crystal	case	method	remark	ΔE‡ (from the adsorbed state) [eV]	relative energy of the transition state (zero = separated reactants) [eV]	overall energy barrier including desorption (largest rise from any state to a later one) [eV]
α-cristobalite SiO2(101) with 4.9 Q3 silanols (single Si-OH) per nm²	reaction O-SbCl2* + H2O → O-SbCl(OH)* + HCl (co-reactant's ligand exchange; following O-H* + SbCl3 → O-SbCl2* + HCl; the grafted Sb is bonded to one O of the surface), A = 1.63 nm² per surface cell	ωB97M-V//r²SCAN+rVV10	r2SCAN+rVV10 missed its lab check on barriers; a barrierless path may exist; the products lie above the transition state; the saddle covers only part of the step	0.75	0.05	1.15